Within rev-vdW-DF2, the surface step CCHCHCO* + O* → CCCHCO* + OH* on the (110) face of molybdenum (remark: this method missed its lab check) is found to have an activation barrier from the separately adsorbed reactants of 2.04 eV.

Within HSE06, W on In's site next to interstitial F in InGaZnO4 in P2/m (with its cations ordered, in its lowest form at each charge) (remark: the supercell may bias an open shell's anisotropy; not checked against measurements) is found to have a change in formation energy at a hydrostatic volume change of -1.5% (charge +1, Fermi level at the valence band top) of 130 meV, a change in formation energy at a hydrostatic volume change of +1.5% (charge +1, Fermi level at the valence band top) of -131 meV, a change in formation energy at -2% biaxial strain in the (001) plane (charge +1, Fermi level at the valence band top) of -25 meV, a change in formation energy at +2% biaxial strain in the (001) plane (charge +1, Fermi level at the valence band top) of 76 meV, a change in formation energy at -1% strain under uniaxial stress along [100] (charge +1, Fermi level at the valence band top) of 8 meV and a change in formation energy at +1% strain under uniaxial stress along [100] (charge +1, Fermi level at the valence band top) of -7 meV.

Within r²SCAN on r²SCAN+rVV10 geometries, intact adsorbed MeSO3H on clean Ru(0001) surface (adsorption density 0.99 nm⁻²) (remark: at best metastable, as a reacted form is lower) is found to have a work function with the adsorbate of 3.48 eV.

The reaction Hf(NMe2)4 → Hf(NMe2)3* + NMe2* (dissociative adsorption) on bare amorphous HfO2 (1.19 nm² cell) was studied in r²SCAN+rVV10 (remark: one patch of a glass that a learned potential made; the saddle covers only a later part of the step; the saddle may be that of another motion; charges from the smooth valence density), where its Bader charge of the reacting O atom at the transition state equals -1.32 e and its Bader charge of the reacting N atom at the transition state equals -1.28 e.

the gas-phase dissociation IrMeCl → IrCl + CH3 was studied in PBE0-D3(BJ)//ωB97X-D3(BJ) (remark: not checked against measurements; a ground state's spin is unsure), where its bond dissociation energy at 0 K equals 2.69 eV.

H_i in alpha-Al2O3 was studied in DD-RSH-CAM (remark: the host's gap may be too wide; this method missed its lab check), where its transition level above valence band (+1/-1) equals 6.85 eV and its transition level below conduction band (+1/-1) equals 3.13 eV.

the gas-phase DEA channel La(SH)2 + e⁻ → La(SH) + SH⁻ was studied in CCSD(T)//ωB97X-D3(BJ) (remark: not checked against measurements), where its thermochemical threshold energy at 0 K equals 1.44 eV.

Within PBEsol, wurtzite AlN with Mg on 16.7% of the cation sites and Ti on 16.7% of the cation sites ((0001) film at -2% biaxial strain, one quasi-random Al32Mg8Ti8N48 cell) (remark: not checked against measurements) is found to have a static permittivity perpendicular to c (at fixed strain) of 9.73 and a static permittivity along c (at fixed strain) of 11.72.

Within transition-state theory on RPBE with PBEsol's prefactor, a single Rh adatom at a B step (with a triangular microfacet), with Sb in every second site of its edge, of Rh(111) (remark: the same calculation in r2SCAN+rVV10 missed its lab check on barriers; the adatom is metastable, as it's lower once it enters or rearranges the surface; the added element's arrangement is assumed) is found to have a rate per path of hopping along the step's foot (25 °C) of 330 s⁻¹, a rate per path of hopping along the step's foot (100 °C) of 30000 s⁻¹, a rate per path of hopping along the step's foot (250 °C) of 5.1e+06 s⁻¹ and a rate per path of hopping along the step's foot (400 °C) of 8.7e+07 s⁻¹.

Interstitial H next to interstitial O in beta-Si3N4 in P63/m (charge 0, spin 1/2, about C1 symmetry, nucleus: N with 3 Si at 1.74 Å, 2.53 Å from the atom with the most spin) was studied in PBEsol on HSE06 geometries (remark: this charge is never the stable one), where its isotropic ¹⁴N hyperfine coupling a equals 2.10 MHz, its axial ¹⁴N hyperfine coupling b (A∥ = a + 2b) equals 3.93 MHz, its quadrupole coupling eQVzz/h of ¹⁴N equals -2.06 MHz and its net spin on the atom (in its Voronoi cell) equals 0.071 electrons.

Within PBEsol, Hf0.5Zr0.5O2:Cd (Pca2₁, 6.25% cation-site substitution, 3.12% of O sites vacant for charge balance) (σ = 0, one Hf15Zr15Cd2O62 SQS supercell, coherent polarization reversal with polar/spacer layer exchange) (remark: not checked against measurements) is found to have a switching barrier of 58.9 meV per formula unit, an energy of the reversed state relative to the start, with the dopants left in place of 40.3 meV per formula unit and a spontaneous polarization (half the charge switched along c) of 49.1 μC/cm².

The reaction H(g) + F* → HF(g) (abstraction by a radical) at a surface Si atom at a step's edge on otherwise H-terminated 4H-SiC(000-1) with bilayer steps (H on an adjacent Si, 2.62 nm² surface cell) was studied in ωB97M-V//r²SCAN+rVV10 (remark: not checked against measurements), where its reaction energy (from the separated reactants to the separated products) equals 0.89 eV.